Calculated properties

## the reaction MoI4(g) → Mo(s) + 4 I(g)
ωB97M-V with measured sublimation enthalpies results
remark: this method missed its lab check
reaction enthalpy at 298 K: 3.81 eV

## reaction Rh(Me-amd)(CO)2(g) + 2 NH3(g) → Rh(s) + 4 HCN(g) + 2 CO(g) + 11/2 H2(g), Me-amd: N,N'-dimethylacetamidinate
CCSD(T) with measured sublimation enthalpies results
reaction enthalpy at 298 K: 6.41 eV

## the reaction MoCl5(g) + 13/4 SiH3N(CH3)2(g) → MoSi2(s) + 5/4 SiCl4(g) + 13/4 CH3NCH2(g) + 13/2 H2(g)
CCSD(T) with measured sublimation enthalpies and rev-vdW-DF2's formation energy of the solid results
reaction enthalpy at 298 K: -2.48 eV

## reaction IrF6(g) + 6 AlCl3(g) + 3 H2(g) → Ir(s) + 6 AlCl2F(g) + 6 HCl(g)
CCSD(T) with measured sublimation enthalpies results
reaction enthalpy at 298 K: -9.48 eV

## reaction Ru(tmm)(CO)3(g) + 4 NH3(g) → Ru(s) + 4 HCN(g) + 3 CO(g) + 7 H2(g), tmm: trimethylenemethane
ωB97M-V with measured sublimation enthalpies results
remark: this method missed its lab check
reaction enthalpy at 298 K: 8.01 eV

## reaction 2 CoCp(CO)2(g) + SiCl4(g) + 3 H2(g) → Co2Si(s) + 2 CpH(g) + 4 CO(g) + 4 HCl(g)
ωB97M-V with measured sublimation enthalpies and rev-vdW-DF2's formation energy of the solid results
remark: this method missed its lab check
reaction enthalpy at 298 K: 1.45 eV

## the reaction IrCp(CO)2(g) + AlI3(g) + 1/2 H2(g) → IrAl(s) + CpH(g) + 2 CO(g) + 3/2 I2(g)
ωB97M(2) with measured sublimation enthalpies and rev-vdW-DF2's formation energy of the solid results
remark: the same calculation in ωB97M-V missed its lab check
reaction enthalpy at 298 K: 2.89 eV

## reaction TaCl5(g) + 13/2 Si2Cl6(g) → TaSi2(s) + 11 SiCl4(g)
ωB97M-V with measured sublimation enthalpies and rev-vdW-DF2's formation energy of the solid results
remark: this method missed its lab check
reaction enthalpy at 298 K: -3.35 eV

## reaction NiCp(NO)(g) + Si2H6(g) → NiSi2(s) + 1/3 CpH(g) + 2/3 C2H2(g) + HCN(g) + CO(g) + 10/3 H2(g)
ωB97M(2) with measured sublimation enthalpies and rev-vdW-DF2's formation energy of the solid results
remark: the same calculation in ωB97M-V missed its lab check
reaction enthalpy at 298 K: -0.36 eV

## the reaction Ti(N(CH3)2)4(g) + 4 SiHCl3(g) → TiSi2(s) + 2 SiCl4(g) + 4 CH3NCH2(g) + 2 H2(g) + 4 HCl(g)
ωB97M(2) with measured sublimation enthalpies and rev-vdW-DF2's formation energy of the solid results
remark: the same calculation in ωB97M-V missed its lab check
reaction enthalpy at 298 K: 7.00 eV

## reaction 1/2 [RhCl3]2(g) + Si2H6(g) → RhSi(s) + SiHCl3(g) + 5/2 H2(g)
ωB97M(2) with measured sublimation enthalpies and rev-vdW-DF2's formation energy of the solid results
remark: the same calculation in ωB97M-V missed its lab check
reaction enthalpy at 298 K: -6.65 eV

## reaction Ni(PF3)4(g) + AlH3(N(CH3)3)(g) → NiAl(s) + N(CH3)3(g) + 4 PF3(g) + 3/2 H2(g)
ωB97M-V with measured sublimation enthalpies and rev-vdW-DF2's formation energy of the solid results
remark: this method missed its lab check
reaction enthalpy at 298 K: -0.13 eV

## the reaction Ti(N(CH3)2)4(g) + 3 Al(CH3)3(g) + 5/2 H2(g) → Al3Ti(s) + 4 CH3NCH2(g) + 9 CH4(g)
CCSD(T) with measured sublimation enthalpies and rev-vdW-DF2's formation energy of the solid results
reaction enthalpy at 298 K: -0.89 eV

## reaction Rh(C2H4)2Cp(g) + Al(N(CH3)2)3(g) → RhAl(s) + CpH(g) + 2 CH3NCH2(g) + 2 C2H4(g) + HCN(g) + H2(g) + CH4(g)
ωB97M-V with measured sublimation enthalpies and rev-vdW-DF2's formation energy of the solid results
remark: this method missed its lab check
reaction enthalpy at 298 K: 1.70 eV

## reaction 1/2 [Sc(N(CH3)2)3]2(g) + 3 AlH3(N(CH3)3)(g) → Al3Sc(s) + 3 N(CH3)3(g) + 3 HCN(g) + 6 H2(g) + 3 CH4(g)
ωB97M-V with measured sublimation enthalpies and rev-vdW-DF2's formation energy of the solid results
remark: this method missed its lab check
reaction enthalpy at 298 K: 3.44 eV

## reaction Co(acac)2(g) + 2/3 Si3H8(g) → CoSi2(s) + 3 C2H2(g) + 4 CO(g) + 20/3 H2(g), acac: acetylacetonate
ωB97M-V with measured sublimation enthalpies and rev-vdW-DF2's formation energy of the solid results
remark: this method missed its lab check
reaction enthalpy at 298 K: 8.92 eV